Calculated properties

DFT-HSE06 gives the Cl₆HgK₂Mn(110) surface [P1̄] (3.6 Å thick film) (remark: not the ground state) a highest spin moment of any atom of 4.533 Bohr magnetons.
BEEF-vdW predicts that Br₅ClCs₂Ir [I4mm] has a density of electronic states g(E) within roughly 0.2 eV on either side of the Fermi level of 0.792 states/eV per atom, a spin polarisation in the vicinity of the Fermi level of -82.50 % and a highest spin moment of any atom of 0.589 Bohr magnetons.
DFT (LDA) gives AlAuTa₂ [I4/mmm] (remark: doubtful: it includes the strain energy of another functional's geometry) an E_f of -0.3 eV per atom.
r2SCAN+D3(BJ) gives a Pt-for-Ta substitution (PtTa) (13-fold site) in SeTa₂ [P4/nmm] (1 out of 16) a density of electronic states g(E) within roughly 0.4 eV on either side of the Fermi level of 0.470 states/eV per atom.
DFT-r2SCAN predicts that a Se-for-Br substitution (SeBr) in Br₆Cs₂GePb [Fm3̄m] (dopant: Se, 16.7%) has a theoretical largest E_g near the Fermi energy of 0.981 eV and a theoretical E_LUMO − E_HOMO of 0.000 eV.
HSE12 predicts that the Cl₅Cs₂NbSe(100) surface [I4mm] (10.9 Å thick film) has an IP of 7.1 eV.
WC gives a neutral Tl-on-Sn antisite defect (TlSn) in Cu₂Se₄SnTl₂ [Fmm2] (cell size N_atoms = 36) a theoretical E_LUMO − E_HOMO of 0.000 eV.
DFT-r2SCAN predicts that a neutral C interstitial in Co2Pt2Ni3 [C2/m] (28-atom cell, from the pure elements) has a ΔE_f of 1.8 eV.
DFT-PBEsol predicts that CoCu₂Ni [R3m] has a density of electronic states g(E) within roughly 0.4 eV on either side of the Fermi level of 0.873 states/eV per atom, a spin polarisation in the vicinity of the Fermi level of -57.00 % and a highest spin moment of any atom of 1.645 Bohr magnetons.
HSE12s predicts that a (110) film of GdPdBi (about 12 Å thick, with La for the outermost Gd) (remark: doubtful: this k-mesh is coarse for a metal) has a workfunction of 3.2 eV.
DFT-HSE06 predicts that the (010) surface of Y3Sc2InN6 [Cmmm] (7.1 Å film) has a surface formation energy of 1.1 J/m².
DFT-r2SCAN predicts that the neutral N vacancy (VN) (next to 4 Cr and 2 Ti) in C₂CrN₂Ti₃ [P4mm] (pure-element reservoirs, 32-atom supercell) has a ΔE_f of 2.0 eV.
HSE03 predicts that an Au-for-Cu substitution (AuCu) (site 2 of 2) in Cu₃Sn [I4/mmm] (1 out of 24) has a density of electronic states g(E) within roughly 0.4 eV on either side of the Fermi level of 0.228 states/eV per atom.
TM gives an As-for-Mn substitution (AsMn) in Cu3Au-type MnPt₃ (1 out of 8) a density of electronic states g(E) within roughly 0.4 eV on either side of the Fermi level of 0.761 states/eV per atom, a spin polarisation in the vicinity of the Fermi level of 21.54 %, a total magnetization of the cell of 31.31 Bohr magnetons and a highest spin moment of any atom of 3.851 Bohr magnetons.
PET-OMat-S (machine-learned potential) predicts that Ca4Cd3HgGe4 [I-42m] has a speed of sound (shear waves, polycrystal) of 2.130 km s⁻¹ and a Debye temperature from elastic constants of 243.0 K.
r2SCAN+D3(BJ) predicts that a Bi-for-Mo substitution (BiMo) (site 2 of 2) in Mo₃Se₈Ta [Imm2] (1 out of 6) has a cell length a of 3.450 Å, a unit cell dimension b of 25.45 Å, a lattice parameter c of 5.983 Å, an average of the 6 shortest interatomic distances from the doping site of 2.756 Å and a relative change in mean atomic volume of 5.165 %.
DFT (LDA) gives the BaPd₂Sb₂Zr(101̄0) surface [P3̄m1] (11.8 Å thick film) a workfunction of 4.3 eV.
DFT-HSE06 gives F₁₂In₄MoNa₂W [I4/mmm] (remark: doubtful: a missing or small moment may come from starting with too little spin, or none) a highest spin moment of any atom of 2.573 Bohr magnetons.
HSEsol gives a (11-20) film of SrGeF (about 8 Å thick (on the ordered crystal's own axes), with Pb for the outermost Ge) a theoretical minimum direct energy gap of 0.491 eV.
DFT-PBEsol predicts that Ga₂RhSr₆ [P31m] has a density of electronic states g(E) within roughly 0.4 eV on either side of the Fermi level of 0.762 states/eV per atom.
optB88-vdW predicts that Au substituting for Ti (15-fold site) in Ti5Ge3 [P63/mcm] (1 in 20) (remark: doubtful: it includes the strain energy of another functional's geometry) has a substitution energy E_sub of 1.2 eV.
DD-r2SCANH gives a neutral Ga interstitial in Ga5Al3P3As5 [P3m1] (48-atom cell) a theoretical largest E_g near the Fermi energy of 1.385 eV and a highest spin moment of any atom of 0.078 Bohr magnetons.
DFT-HSE06 gives the AuNbRu(100) surface [Cmcm] (7.6 Å thick film) (remark: doubtful: it includes the strain energy of another functional's geometry) a surface formation energy of 2.3 J/m².
DFT-PBEsol predicts that a neutral In vacancy (site 3 of 3) in Sc2RhIn8 [P4/mmm] (33-atom cell, from the pure elements) has a ΔE_f of 1.3 eV.
DFT-PBEsol predicts that an As-for-N substitution (AsN) in N₂O₆Zn [Pa3̄] (1 out of 8) has a substitution energy E_sub of -1.1 eV.
DFT-HSE06 gives the LaTe₄Tl₅(010) surface [C2/m] (4.6 Å thick film) a theoretical band-gap energy of 2.0 eV.
DFT-HSE06 predicts that the (101) surface of VMo4Ge3 [I4/mcm] (10.9 Å film) (remark: doubtful: it includes the strain energy of another functional's geometry) has a surface formation energy of 2.0 J/m².
DFT-r2SCAN gives a Sn-for-Nb substitution (SnNb) in monoclinic AlNbO₄ [C2/m] (dopant: Sn, 25%) a theoretical largest E_g near the Fermi energy of 3.026 eV and a theoretical E_LUMO − E_HOMO of 1.008 eV.
DFT (LDA) predicts that neutral C in an interstitial position (Cᵢ) in BiZr [P2₁3] (32-site supercell, μ_Zr at the Zr-rich limit) (remark: doubtful: it includes the strain energy of another functional's geometry) has a ΔE_f of 1.2 eV.
DFT-PBEsol gives Ag₂Cu₂EuGe₄Sr [C222] an average volume per atom of 19 Å3/atom.
r2SCAN+D3(BJ)-ATM predicts that CaRh3Ga2 [P6/mmm] has a density of electronic states g(E) within roughly 0.4 eV on either side of the Fermi level of 0.528 states/eV per atom.
DFT-PBEsol predicts that MoTi [Pmmn] has a density of electronic states g(E) within roughly 0.4 eV on either side of the Fermi level of 1.037 states/eV per atom.